DFT results

According to PBEsol on HSE06 geometries, the Li_Ga–Li_i complex in monoclinic Ga2O3 (charge 0, spin 1/2, on the Ga site with 4 O at a mean 1.84 Å, about C1 symmetry, nucleus: Ga with 4 O at 1.82 to 1.86 Å, 3.31 Å from the atom with the most spin) (remark: a lower, rearranged state exists; the isotropic part lacks core polarization) has a Fermi contact term for ⁶⁹Ga of -23.4 MHz and a dipolar hyperfine coupling T(⁶⁹Ga) (A∥ = A_iso + 2T) of 0.69 MHz.
According to PBEsol on HSE06 geometries, the B_Ga–Fe_Ga complex in alpha-GaN (charge -1, spin 2, about C1 symmetry, nucleus: Ga with 4 N at 1.91 to 1.97 Å, 3.23 Å from the atom with the most spin, mean of 2 alike) (remark: the isotropic part lacks core polarization) has a Fermi contact term for ⁶⁹Ga of 10.8 MHz and a dipolar hyperfine coupling T(⁶⁹Ga) (A∥ = A_iso + 2T) of 0.82 MHz.
At the DD-PBE0 on HSE06 geometries level, the Cd_Ga–Mg_Ga complex in zinc-blende GaP (charge -1, spin 1/2, about Cs symmetry, nucleus: Ga with 4 P at 2.30 to 2.37 Å, 2.3 Å from the atom with the most spin, mean of 2 alike) (remark: the isotropic part lacks core polarization) shows a Fermi contact term for ⁶⁹Ga of -35.8 MHz and a dipolar hyperfine coupling T(⁶⁹Ga) (A∥ = A_iso + 2T) of -1.06 MHz.
According to HSE, the N_As–Si_Ga complex in zinc-blende GaAs (charge 0, spin 1/2, about Cs symmetry, nucleus: Ga with 4 As at 2.45 to 2.48 Å, 7.59 Å from the atom with the most spin, mean of 2 alike) (remark: this charge is never the stable one; probably depends on the cell's size; rough, as it's sensitive to the k-mesh; the isotropic part lacks core polarization) has a Fermi contact term for ⁶⁹Ga of 147 MHz and a dipolar hyperfine coupling T(⁶⁹Ga) (A∥ = A_iso + 2T) of 2.74 MHz.